Calculated properties

1. Ga3Ni2Mg2 [C2/m]: DFT-PBEsol formation enthalpy -0.38 eV atom⁻¹
2. FeCo2Nb [P4/mmm]: DFT-PBEsol (remark: not the ground state) formation enthalpy -0.04 eV atom⁻¹
3. LuMn2Sn2 [I4/mmm]: PET-OMat-S (machine-learned potential) (remark: not the ground state) formation enthalpy -0.09 eV atom⁻¹
4. In2AlSbAs2 [P-3m1]: BEEF-vdW formation enthalpy -0.02 eV atom⁻¹
5. Ni9FeTi2 [P4/mmm]: DFT-r2SCAN formation enthalpy -0.33 eV atom⁻¹
6. ordered Ba0.5Sr0.5Zn [R3m]: DFT-r2SCAN formation enthalpy -0.20 eV atom⁻¹
7. TaSn2VO8 [Immm]: DFT-HSE06 formation enthalpy -2.26 eV atom⁻¹
8. Fr3K2AgSbP [R3m]: DFT-r2SCAN formation enthalpy -0.41 eV atom⁻¹
9. SrFe2ZrO6 [P4/mmm]: TPSS (remark: doubtful: it includes the strain energy of another functional's geometry) formation enthalpy -2.03 eV atom⁻¹
10. TiZnF6 [R-3]: DFT-r2SCAN formation enthalpy -3.29 eV atom⁻¹
11. Ga2CdSiO6 [P-6m2]: r2SCAN+D3(BJ) formation enthalpy -1.69 eV atom⁻¹
12. InAuAgBa2 [Pmmn]: DFT-PBEsol formation enthalpy -0.48 eV atom⁻¹
13. ReNbZr2S8 [Imm2]: HSE06+D3(BJ) formation enthalpy -1.30 eV atom⁻¹
14. Fe9Al2Si [P-3m1]: PET-OMat-S (machine-learned potential) formation enthalpy -0.22 eV atom⁻¹
15. GaV4B [P4/mcc]: DFT-r2SCAN formation enthalpy -0.38 eV atom⁻¹
16. ZnYSb [P63/mmc]: TM (remark: doubtful: it includes the strain energy of another functional's geometry) formation enthalpy -0.62 eV atom⁻¹
17. MnPtPdNi [P2/m]: r2SCAN+rVV10 (remark: doubtful: it includes the strain energy of another functional's geometry) formation enthalpy -0.28 eV atom⁻¹
18. Sr2Ge3Se8 [C2/m]: PBEsol+D3 (remark: doubtful: it includes the strain energy of another functional's geometry) formation enthalpy -0.63 eV atom⁻¹
19. Ni4VTa [Pmmn]: DFT (LDA) formation enthalpy -0.29 eV atom⁻¹
20. ZnFeTi4 [P4/mmm]: MACE-MPA-0 (machine-learned potential) formation enthalpy -0.20 eV atom⁻¹
21. PbLaFeSnO6 [Pc]: DFT-HSE06 (remark: not the ground state) formation enthalpy -2.02 eV atom⁻¹
22. Sb2GaPAs2 [Imm2]: DFT (LDA) (remark: doubtful: it includes the strain energy of another functional's geometry) formation enthalpy 0.00 eV atom⁻¹
23. Fe7Mn [Im-3m]: DFT-PBEsol formation enthalpy 0.04 eV atom⁻¹
24. Zn3Pb3SeTe5 [Cm]: DFT (LDA) (remark: doubtful: it includes the strain energy of another functional's geometry) formation enthalpy -0.23 eV atom⁻¹
25. Al4FeLa [Pmma]: rMS-RPBEl (remark: doubtful: it includes the strain energy of another functional's geometry) formation enthalpy -0.40 eV atom⁻¹
26. Pd2Nb2GeSi [Pmc21]: PET-OMat-S (machine-learned potential) formation enthalpy -0.61 eV atom⁻¹
27. Th2NiSnN2As2 [P-4m2]: DFT-r2SCAN formation enthalpy -1.13 eV atom⁻¹
28. Al4AuCuSc6 [I4/mmm]: optB88-vdW (remark: doubtful: it includes the strain energy of another functional's geometry) formation enthalpy -0.51 eV atom⁻¹
29. CaZn [Cmcm]: vdW-DF3-opt2 (remark: doubtful: it includes the strain energy of another functional's geometry) formation enthalpy -0.29 eV atom⁻¹
30. Rb2PbHfSe4 [P2/m]: DFT-HSE06 formation enthalpy -1.25 eV atom⁻¹
31. L12 PtFe3: PET-OMat-S (machine-learned potential) formation enthalpy -0.08 eV atom⁻¹
32. In4Cu5Pt [P3m1]: WC (remark: doubtful: it includes the strain energy of another functional's geometry) formation enthalpy 0.19 eV atom⁻¹